Calculated properties

* surface step W(CH3)6* + O* → W(CH2)(CH3)5* + OH* on the (110) face of tungsten: rev-vdW-DF2 (remark: this method puts whole depositions too far uphill) reaction energy with each species adsorbed separately -1.94 eV
* clean Re(0001), ordered monolayer of the amine C4H11N (R-NH2 → RNH2*, R = butyl), 4.36 molecules per nm², 2 per cell: optB88-vdW on rev-vdW-DF2 geometries (remark: not checked against measurements; noisy by about 0.05 eV) work function of the bare surface 5.26 eV
* elementary step SiH3CH3* → CH3* + SiH3* over the Si termination of TaSi2(10-12) in the presence of preadsorbed iodine (6.5 atoms/nm²), 1.53 nm² cell: RPBE//rev-vdW-DF2 (remark: not checked against measurements; the surface itself rearranges; an adsorbed state may be short-lived; the layer rearranges into a higher form than its reference, and a lower one may exist; the search may have missed a lower arrangement of the layer) reaction energy with each species adsorbed separately 2.48 eV
* bare monoclinic HfO2(001), surface Hf atom (bonded to 6 O; 0.9 Å below the adsorbate-free surface's top heavy atom) beside reacted HCOOH (split into CHO2 (on Hf) and H (on O)), coverage 0.95 per nm²: r2SCAN on r2SCAN+rVV10 geometries (remark: the surface is metastable, as it has a lower form; other products may be lower) initial-state Bader charge of Hf (no core hole) 2.65 e, atoms-in-molecules (AIM) charge on Hf with the core vacancy present and its charge counted 2.79 e
* MoP (molybdenum monophosphide) (P-6m2), Ni at the P position: r²SCAN (remark: not checked against measurements) defect formation energy of dissolved Ni, chemical potentials fixed by bulk Ni and bulk P 2.70 eV
* AlN (aluminium nitride), H interstitial complexed with Ti at the Al position, charge -2, spin 1, about Cs symmetry, nucleus: Ti with 1 H at 1.76 Å and 4 N at 2.11 to 2.19 Å, part of the defect and with the most spin: r2SCAN on HSE06 geometries (remark: transition-metal guests' couplings missed their lab check; much of the isotropic part may be the PAW potential's error; the orbital term is left out, and may be large; in a test radical the isotropic part was over 25% off the all-electron value) A_iso(⁴⁷Ti) 12.9 MHz
* amorphous In-Zn oxide (In:Zn = 1:5), Zn atom (bonded to 4 O; 3.97 Å from the defect) at interstitial H (charge -1; as H on metal; nearest metals Zn at 1.7 Å, Zn at 1.7 Å, Zn at 1.9 Å, Zn at 3.1 Å and Zn at 3.2 Å): r²SCAN (remark: such values missed their lab check; a learned potential made the glass; usually not the lowest form at this charge) ⁶⁷Zn C_Q 20.6 MHz, EFG asymmetry parameter η 0.52
* MgZn7Se8 (F-43m), Ag interstitial, an ordered alloy: r²SCAN silver Bader net charge at a total defect charge of +1 0.32 e
* VSi2 (P6222), C trapped at a vacancy of Si: RPBE on rescaled r2SCAN geometries (remark: not checked against measurements) log10 of the vacancy-to-host-atom ratio at which half of the carbon is trapped at 100 °C -24.8, log10 of the vacancy-to-host-atom ratio at which half of the carbon is trapped at 400 °C -14.4, log10 of the vacancy-to-host-atom ratio at which half of the carbon is trapped at 800 °C -9.7
* NbSi2 (niobium disilicide) (P6222), Y at the Nb position: r²SCAN q_Bader(Y) 1.36 e, local magnetic moment on Y 0 μ_B, relaxation volume 11.8 Å³, nearest Y–Si separation 2.70 Å, nearest Y–Nb separation 3.26 Å
* W substituting for Al at the coincidence interface of RuAl(110) with O-terminated α-quartz SiO2(0001), one solute atom per 1.26 nm², matched at 10:6 surface cells, rotated by 0°, SiO2 strained by 1.1% and -1%: r²SCAN (remark: not checked against measurements; an idealized interface, with no sites tried inside the SiO2; the partner has distorted; may not be fully relaxed; the host has moments that may be an artifact; the interface was relaxed in a higher electronic state) energy change on moving the solute from a substitutional site in bulk RuAl to the most stable segregation site 0.70 eV
* amorphous SiO2 with 4.1 Si-CH3 per nm², one impact of a neutral 25 eV H atom, incident along the normal, on a line that passes 0.98 Å from H 1.2 Å above the top and 1.54 Å from H 1.4 Å above the top, slab at 0 K, depths below the host's highest atom, negative above it: r2SCAN molecular dynamics (remark: one trajectory, not a mean; a learned potential made the glass) kinetic energy carried by the projectile 5.7 fs into the trajectory 23.51 eV, kinetic energy carried by the projectile 6.6 fs into the trajectory 23.89 eV, kinetic energy carried by the projectile 11.2 fs into the trajectory 24.51 eV, kinetic energy carried by the projectile 15.9 fs into the trajectory 21.08 eV, kinetic energy carried by the projectile 17.5 fs into the trajectory 13.88 eV, kinetic energy carried by the projectile 19.3 fs into the trajectory 18.97 eV